Simulation summary

When a kink in the B step (close-packed, with a triangular microfacet) on the (111) surface of Cu (space group Fm-3m) (unreconstructed, from the vicinal (17 19 9) surface with kinks 11.4 Å apart and terraces 7.3 Å wide) is calculated with r2SCAN+rVV10 on rescaled PBEsol geometries (remark: this method missed its lab check; not converged with the slab's thickness or the k-mesh), the average thermal kink spacing estimated at 25 °C for non-interacting kinks is 49 nm and the average thermal kink spacing estimated at 200 °C for non-interacting kinks is 5.6 nm.